Calculated properties

Crystal	Space group	Method	Volume per atom [Å3/atom]
AgGaSn2	P4/mmm, No. 123	PET-MAD-S 1.6 (machine-learned potential)	22.2
Zr3HfSi4	Pm	DFT (PBEsol)	17.1
Rb3AgI4	Cmmm	DFT (PBEsol)	43.2
TiVPd2Si4	P4/mmm	HSE06 hybrid DFT	13.5